Calculated properties

compound	symmetry	functional	calculated E_gap [eV]	measured
AlP	F-43m, #216	hybrid DFT (HSE06)	2.3	band gap 2.49 eV (zincblende, 0 K, indirect)